DFT results

Within HSE06 + Boltzmann transport with a constant relaxation time, Ba3Ge16Rh4 [I4/mmm] (r2SCAN structure) (remark: the same calculation in r2SCAN missed its lab check on Hall coefficients for a constant mean free path) is found to have an ordinary weak-field Hall coefficient at 295 K (negative if electron-like) (field along a) of 3.59 ×10⁻¹⁰ m³/C, an ordinary weak-field Hall coefficient at 295 K (negative if electron-like) (field along c) of 3.14 ×10⁻¹⁰ m³/C and an ordinary weak-field Hall coefficient at 295 K (negative if electron-like) (averaged over directions) of 3.44 ×10⁻¹⁰ m³/C.
La2Cu2In [P4/mbm] (r2SCAN structure) was studied in r2SCAN+SOC + Boltzmann transport with a constant mean free path (remark: the same calculation in r2SCAN missed its lab check; the mean Hall coefficient's sign depends on the scattering that is assumed), where its ordinary weak-field Hall coefficient at 295 K (negative if electron-like) (field along a) equals 0.507 ×10⁻¹⁰ m³/C, its ordinary weak-field Hall coefficient at 295 K (negative if electron-like) (field along c) equals 2.83 ×10⁻¹⁰ m³/C and its ordinary weak-field Hall coefficient at 295 K (negative if electron-like) (averaged over directions) equals 1.28 ×10⁻¹⁰ m³/C.
Within PBEsol + Boltzmann transport with a constant relaxation time, TaSiAs [P4/nmm] (r2SCAN structure) (remark: the same calculation in r2SCAN missed its lab check on Hall coefficients for a constant mean free path; the mean Hall coefficient's sign depends on the scattering that is assumed) is found to have an ordinary weak-field Hall coefficient at 295 K (negative if electron-like) (field along a) of -2.93 ×10⁻¹⁰ m³/C, an ordinary weak-field Hall coefficient at 295 K (negative if electron-like) (field along c) of -4.54 ×10⁻¹⁰ m³/C and an ordinary weak-field Hall coefficient at 295 K (negative if electron-like) (averaged over directions) of -3.47 ×10⁻¹⁰ m³/C.
Within PBEsol + Boltzmann transport with a constant relaxation time, BaHg2Tl2 [P42/mnm] (r2SCAN structure) (remark: the same calculation in r2SCAN missed its lab check on Hall coefficients for a constant mean free path; the mean Hall coefficient's sign depends on the scattering that is assumed) is found to have an ordinary weak-field Hall coefficient at 295 K (negative if electron-like) (field along a) of -2.62 ×10⁻¹⁰ m³/C, an ordinary weak-field Hall coefficient at 295 K (negative if electron-like) (field along c) of -0.924 ×10⁻¹⁰ m³/C and an ordinary weak-field Hall coefficient at 295 K (negative if electron-like) (averaged over directions) of -2.05 ×10⁻¹⁰ m³/C.
Within LAK + Boltzmann transport with a constant relaxation time, B3Os2 [P63/mmc] (r2SCAN structure) (remark: the same calculation in r2SCAN missed its lab check on Hall coefficients for a constant mean free path) is found to have an ordinary weak-field Hall coefficient at 295 K (negative if electron-like) (field along a) of 4.28 ×10⁻¹⁰ m³/C, an ordinary weak-field Hall coefficient at 295 K (negative if electron-like) (field along c) of -0.906 ×10⁻¹⁰ m³/C and an ordinary weak-field Hall coefficient at 295 K (negative if electron-like) (averaged over directions) of 2.55 ×10⁻¹⁰ m³/C.
Within PBEsol + Boltzmann transport with a constant relaxation time, SrIrIn4 [Pmma] (r2SCAN structure, axes b < c < a) (remark: the same calculation in r2SCAN missed its lab check on Hall coefficients for a constant mean free path) is found to have an ordinary weak-field Hall coefficient at 295 K (negative if electron-like) (field along a) of 10.1 ×10⁻¹⁰ m³/C, an ordinary weak-field Hall coefficient at 295 K (negative if electron-like) (field along b) of 10.6 ×10⁻¹⁰ m³/C, an ordinary weak-field Hall coefficient at 295 K (negative if electron-like) (field along c) of 6.79 ×10⁻¹⁰ m³/C and an ordinary weak-field Hall coefficient at 295 K (negative if electron-like) (averaged over directions) of 9.15 ×10⁻¹⁰ m³/C.
C54 Si2Ti (axes a < b < c) was studied in r2SCAN + Boltzmann transport with electron-phonon scattering (remark: this method missed its lab check on Hall coefficients for a constant mean free path), where its ordinary weak-field Hall coefficient at 295 K (negative if electron-like) (field along a) equals 0.275 ×10⁻¹⁰ m³/C, its ordinary weak-field Hall coefficient at 295 K (negative if electron-like) (field along b) equals -1.13 ×10⁻¹⁰ m³/C, its ordinary weak-field Hall coefficient at 295 K (negative if electron-like) (field along c) equals -0.350 ×10⁻¹⁰ m³/C, its ordinary weak-field Hall coefficient at 295 K (negative if electron-like) (averaged over directions) equals -0.402 ×10⁻¹⁰ m³/C and its phonon-limited Hall mobility at 295 K (from the means over directions) equals 3.7 cm²/(V s).
Within r2SCAN+SOC + Boltzmann transport with a constant relaxation time, YCuIn [P-62m] (r2SCAN structure) (remark: the same calculation in r2SCAN missed its lab check on Hall coefficients for a constant mean free path; so anisotropic that a polycrystal's value can lie far from the mean) is found to have an ordinary weak-field Hall coefficient at 295 K (negative if electron-like) (field along a) of 2.14 ×10⁻¹⁰ m³/C, an ordinary weak-field Hall coefficient at 295 K (negative if electron-like) (field along c) of 22.1 ×10⁻¹⁰ m³/C and an ordinary weak-field Hall coefficient at 295 K (negative if electron-like) (averaged over directions) of 8.79 ×10⁻¹⁰ m³/C.
rutile O2Ta [P42/mnm] (r2SCAN structure) was studied in HSE06 + Boltzmann transport with a constant mean free path (remark: the same calculation in r2SCAN missed its lab check; the lattice has imaginary phonons at 295 K in one or more functionals; so anisotropic that a polycrystal's value can lie far from the mean), where its ordinary weak-field Hall coefficient at 295 K (negative if electron-like) (field along a) equals -2.90 ×10⁻¹⁰ m³/C, its ordinary weak-field Hall coefficient at 295 K (negative if electron-like) (field along c) equals -14.0 ×10⁻¹⁰ m³/C and its ordinary weak-field Hall coefficient at 295 K (negative if electron-like) (averaged over directions) equals -6.61 ×10⁻¹⁰ m³/C.
YRh3 [P63/mmc] (r2SCAN structure) was studied in HSE06 + Boltzmann transport with a constant mean free path (remark: the same calculation in r2SCAN missed its lab check), where its ordinary weak-field Hall coefficient at 295 K (negative if electron-like) (field along a) equals -1.59 ×10⁻¹⁰ m³/C, its ordinary weak-field Hall coefficient at 295 K (negative if electron-like) (field along c) equals 2.89 ×10⁻¹⁰ m³/C and its ordinary weak-field Hall coefficient at 295 K (negative if electron-like) (averaged over directions) equals -0.097 ×10⁻¹⁰ m³/C.
Within PBEsol + Boltzmann transport with a constant relaxation time, A15 BiNb3 (r2SCAN structure) (remark: the same calculation in r2SCAN missed its lab check on Hall coefficients for a constant mean free path; the mean Hall coefficient's sign depends on the scattering that is assumed) is found to have an ordinary weak-field Hall coefficient at 295 K (negative if electron-like) of -2.46 ×10⁻¹⁰ m³/C.
Within r2SCAN+SOC + Boltzmann transport with a constant mean free path, CdI2-type NiTe2 (r2SCAN structure) (remark: the same calculation in r2SCAN missed its lab check; without dispersion, so weakly bound layers or chains may lie too far apart; a component's sign depends on the scattering that is assumed) is found to have an ordinary weak-field Hall coefficient at 295 K (negative if electron-like) (field along a) of -3.23 ×10⁻¹⁰ m³/C, an ordinary weak-field Hall coefficient at 295 K (negative if electron-like) (field along c) of -2.43 ×10⁻¹⁰ m³/C and an ordinary weak-field Hall coefficient at 295 K (negative if electron-like) (averaged over directions) of -2.96 ×10⁻¹⁰ m³/C.
AlHfPt [P-62m] (r2SCAN structure) was studied in r2SCAN + Boltzmann transport with a constant mean free path (remark: this method missed its lab check; so anisotropic that a polycrystal's value can lie far from the mean), where its ordinary weak-field Hall coefficient at 295 K (negative if electron-like) (field along a) equals 5.13 ×10⁻¹⁰ m³/C, its ordinary weak-field Hall coefficient at 295 K (negative if electron-like) (field along c) equals 4.33 ×10⁻¹⁰ m³/C and its ordinary weak-field Hall coefficient at 295 K (negative if electron-like) (averaged over directions) equals 4.86 ×10⁻¹⁰ m³/C.
Al2NiY [Cmcm] (r2SCAN structure, axes a < c < b) was studied in PBEsol + Boltzmann transport with a constant relaxation time (remark: the same calculation in r2SCAN missed its lab check on Hall coefficients for a constant mean free path; a component's sign depends on the scattering that is assumed; so anisotropic that a polycrystal's value can lie far from the mean), where its ordinary weak-field Hall coefficient at 295 K (negative if electron-like) (field along a) equals -0.015 ×10⁻¹⁰ m³/C, its ordinary weak-field Hall coefficient at 295 K (negative if electron-like) (field along b) equals 2.91 ×10⁻¹⁰ m³/C, its ordinary weak-field Hall coefficient at 295 K (negative if electron-like) (field along c) equals 3.66 ×10⁻¹⁰ m³/C and its ordinary weak-field Hall coefficient at 295 K (negative if electron-like) (averaged over directions) equals 2.19 ×10⁻¹⁰ m³/C.
Within PBEsol + Boltzmann transport with electron-phonon scattering, B19 IrMo [Pmma] (axes b < a < c) (remark: the same calculation in r2SCAN missed its lab check on Hall coefficients for a constant mean free path) is found to have an ordinary weak-field Hall coefficient at 295 K (negative if electron-like) (field along a) of 2.59 ×10⁻¹⁰ m³/C, an ordinary weak-field Hall coefficient at 295 K (negative if electron-like) (field along b) of 3.36 ×10⁻¹⁰ m³/C, an ordinary weak-field Hall coefficient at 295 K (negative if electron-like) (field along c) of 1.89 ×10⁻¹⁰ m³/C, an ordinary weak-field Hall coefficient at 295 K (negative if electron-like) (averaged over directions) of 2.61 ×10⁻¹⁰ m³/C and a phonon-limited Hall mobility at 295 K (from the means over directions) of 26 cm²/(V s).
C3Lu2Mo2 [C2/m] (r2SCAN structure, axes b < c < a) was studied in r2SCAN + Boltzmann transport with a constant relaxation time (remark: this method missed its lab check on Hall coefficients for a constant mean free path; the mean Hall coefficient's sign depends on the scattering that is assumed; so anisotropic that a polycrystal's value can lie far from the mean), where its ordinary weak-field Hall coefficient at 295 K (negative if electron-like) (averaged over directions) equals -4.98 ×10⁻¹⁰ m³/C.
CrGa4 [Im-3m] (r2SCAN structure) was studied in PBEsol + Boltzmann transport with a constant mean free path (remark: the same calculation in r2SCAN missed its lab check; the mean Hall coefficient's sign depends on the scattering that is assumed; may not be converged), where its ordinary weak-field Hall coefficient at 295 K (negative if electron-like) equals 55.6 ×10⁻¹⁰ m³/C.
Co2HfSi2 [I4/mmm] (r2SCAN structure) was studied in HSE06 + Boltzmann transport with a constant mean free path (remark: the same calculation in r2SCAN missed its lab check; a component's sign depends on the scattering that is assumed), where its ordinary weak-field Hall coefficient at 295 K (negative if electron-like) (field along a) equals 0.314 ×10⁻¹⁰ m³/C, its ordinary weak-field Hall coefficient at 295 K (negative if electron-like) (field along c) equals -0.010 ×10⁻¹⁰ m³/C and its ordinary weak-field Hall coefficient at 295 K (negative if electron-like) (averaged over directions) equals 0.206 ×10⁻¹⁰ m³/C.
PdScZn [Cmcm] (r2SCAN structure, axes a < c < b) was studied in LAK + Boltzmann transport with a constant mean free path (remark: the same calculation in r2SCAN missed its lab check; the mean Hall coefficient's sign depends on the scattering that is assumed), where its ordinary weak-field Hall coefficient at 295 K (negative if electron-like) (field along a) equals 0.748 ×10⁻¹⁰ m³/C, its ordinary weak-field Hall coefficient at 295 K (negative if electron-like) (field along b) equals 0.780 ×10⁻¹⁰ m³/C, its ordinary weak-field Hall coefficient at 295 K (negative if electron-like) (field along c) equals 0.162 ×10⁻¹⁰ m³/C and its ordinary weak-field Hall coefficient at 295 K (negative if electron-like) (averaged over directions) equals 0.563 ×10⁻¹⁰ m³/C.
Within PBEsol + Boltzmann transport with a constant relaxation time, B4FeSc [Pbam] (r2SCAN structure, axes c < a < b) (remark: the same calculation in r2SCAN missed its lab check on Hall coefficients for a constant mean free path; a component's sign depends on the scattering that is assumed) is found to have an ordinary weak-field Hall coefficient at 295 K (negative if electron-like) (field along a) of -2.71 ×10⁻¹⁰ m³/C, an ordinary weak-field Hall coefficient at 295 K (negative if electron-like) (field along b) of -0.542 ×10⁻¹⁰ m³/C, an ordinary weak-field Hall coefficient at 295 K (negative if electron-like) (field along c) of -10.4 ×10⁻¹⁰ m³/C and an ordinary weak-field Hall coefficient at 295 K (negative if electron-like) (averaged over directions) of -4.56 ×10⁻¹⁰ m³/C.
Within PBEsol + Boltzmann transport with a constant mean free path, B2CIr2La [I4/mmm] (r2SCAN structure) (remark: the same calculation in r2SCAN missed its lab check) is found to have an ordinary weak-field Hall coefficient at 295 K (negative if electron-like) (field along a) of 3.78 ×10⁻¹⁰ m³/C, an ordinary weak-field Hall coefficient at 295 K (negative if electron-like) (field along c) of 1.98 ×10⁻¹⁰ m³/C and an ordinary weak-field Hall coefficient at 295 K (negative if electron-like) (averaged over directions) of 3.18 ×10⁻¹⁰ m³/C.
AuLaSb2 [P4/nmm] (r2SCAN structure) was studied in HSE06 + Boltzmann transport with a constant mean free path (remark: the same calculation in r2SCAN missed its lab check; without dispersion, so weakly bound layers or chains may lie too far apart; the mean Hall coefficient's sign depends on the scattering that is assumed; so anisotropic that a polycrystal's value can lie far from the mean), where its ordinary weak-field Hall coefficient at 295 K (negative if electron-like) (field along a) equals 2.09 ×10⁻¹⁰ m³/C, its ordinary weak-field Hall coefficient at 295 K (negative if electron-like) (field along c) equals 3.53 ×10⁻¹⁰ m³/C and its ordinary weak-field Hall coefficient at 295 K (negative if electron-like) (averaged over directions) equals 2.57 ×10⁻¹⁰ m³/C.
rock-salt SY [Fm-3m] (r2SCAN structure) was studied in r2SCAN + Boltzmann transport with a constant relaxation time (remark: this method missed its lab check on Hall coefficients for a constant mean free path), where its ordinary weak-field Hall coefficient at 295 K (negative if electron-like) equals -2.23 ×10⁻¹⁰ m³/C.
Within HSE06 + Boltzmann transport with a constant mean free path, Al2Li3 [R-3m] (r2SCAN structure) (remark: the same calculation in r2SCAN missed its lab check) is found to have an ordinary weak-field Hall coefficient at 295 K (negative if electron-like) (field along a) of 2.42 ×10⁻¹⁰ m³/C, an ordinary weak-field Hall coefficient at 295 K (negative if electron-like) (field along c) of 6.88 ×10⁻¹⁰ m³/C and an ordinary weak-field Hall coefficient at 295 K (negative if electron-like) (averaged over directions) of 3.90 ×10⁻¹⁰ m³/C.
Al2LiPd [Fm-3m] (r2SCAN structure) was studied in LAK + Boltzmann transport with a constant mean free path (remark: the same calculation in r2SCAN missed its lab check), where its ordinary weak-field Hall coefficient at 295 K (negative if electron-like) equals 2.34 ×10⁻¹⁰ m³/C.
AuCdSr [Pnma] (r2SCAN structure, axes b < a < c) was studied in PBEsol + Boltzmann transport with a constant mean free path (remark: the same calculation in r2SCAN missed its lab check), where its ordinary weak-field Hall coefficient at 295 K (negative if electron-like) (field along a) equals 4.40 ×10⁻¹⁰ m³/C, its ordinary weak-field Hall coefficient at 295 K (negative if electron-like) (field along b) equals -2.17 ×10⁻¹⁰ m³/C, its ordinary weak-field Hall coefficient at 295 K (negative if electron-like) (field along c) equals 2.59 ×10⁻¹⁰ m³/C and its ordinary weak-field Hall coefficient at 295 K (negative if electron-like) (averaged over directions) equals 1.60 ×10⁻¹⁰ m³/C.
Within PBEsol + Boltzmann transport with a constant relaxation time, Rh5Si3 [Pbam] (r2SCAN structure, axes c < a < b) (remark: the same calculation in r2SCAN missed its lab check on Hall coefficients for a constant mean free path) is found to have an ordinary weak-field Hall coefficient at 295 K (negative if electron-like) (field along a) of 1.02 ×10⁻¹⁰ m³/C, an ordinary weak-field Hall coefficient at 295 K (negative if electron-like) (field along b) of 1.67 ×10⁻¹⁰ m³/C, an ordinary weak-field Hall coefficient at 295 K (negative if electron-like) (field along c) of -0.280 ×10⁻¹⁰ m³/C and an ordinary weak-field Hall coefficient at 295 K (negative if electron-like) (averaged over directions) of 0.803 ×10⁻¹⁰ m³/C.
IrZr2 [I4/mcm] (r2SCAN structure) was studied in PBEsol + Boltzmann transport with a constant relaxation time (remark: the same calculation in r2SCAN missed its lab check on Hall coefficients for a constant mean free path; the lattice has imaginary phonons at 295 K in one or more functionals; the mean Hall coefficient's sign depends on the scattering that is assumed), where its ordinary weak-field Hall coefficient at 295 K (negative if electron-like) (field along a) equals 3.08 ×10⁻¹⁰ m³/C, its ordinary weak-field Hall coefficient at 295 K (negative if electron-like) (field along c) equals -4.51 ×10⁻¹⁰ m³/C and its ordinary weak-field Hall coefficient at 295 K (negative if electron-like) (averaged over directions) equals 0.554 ×10⁻¹⁰ m³/C.
Within LAK + Boltzmann transport with a constant mean free path, AlMg3Pt2 [Fd-3m] (r2SCAN structure) (remark: the same calculation in r2SCAN missed its lab check) is found to have an ordinary weak-field Hall coefficient at 295 K (negative if electron-like) of -1.10 ×10⁻¹⁰ m³/C.
beta-AsPd2 (r2SCAN structure) was studied in r2SCAN+SOC + Boltzmann transport with a constant relaxation time (remark: the same calculation in r2SCAN missed its lab check on Hall coefficients for a constant mean free path), where its ordinary weak-field Hall coefficient at 295 K (negative if electron-like) (field along a) equals 0.672 ×10⁻¹⁰ m³/C, its ordinary weak-field Hall coefficient at 295 K (negative if electron-like) (field along c) equals 0.788 ×10⁻¹⁰ m³/C and its ordinary weak-field Hall coefficient at 295 K (negative if electron-like) (averaged over directions) equals 0.711 ×10⁻¹⁰ m³/C.
Within r2SCAN+SOC + Boltzmann transport with a constant mean free path, BaCu6As2 [P4/mmm] (r2SCAN structure) (remark: the same calculation in r2SCAN missed its lab check) is found to have an ordinary weak-field Hall coefficient at 295 K (negative if electron-like) (field along a) of 5.52 ×10⁻¹⁰ m³/C, an ordinary weak-field Hall coefficient at 295 K (negative if electron-like) (field along c) of -2.34 ×10⁻¹⁰ m³/C and an ordinary weak-field Hall coefficient at 295 K (negative if electron-like) (averaged over directions) of 2.90 ×10⁻¹⁰ m³/C.
Ca2Pd3Sb4 [I4/mmm] (r2SCAN structure) was studied in r2SCAN + Boltzmann transport with a constant mean free path (remark: this method missed its lab check; a component's sign depends on the scattering that is assumed; may not be converged; so anisotropic that a polycrystal's value can lie far from the mean), where its ordinary weak-field Hall coefficient at 295 K (negative if electron-like) (field along a) equals 2.89 ×10⁻¹⁰ m³/C, its ordinary weak-field Hall coefficient at 295 K (negative if electron-like) (field along c) equals 1.01 ×10⁻¹⁰ m³/C and its ordinary weak-field Hall coefficient at 295 K (negative if electron-like) (averaged over directions) equals 2.26 ×10⁻¹⁰ m³/C.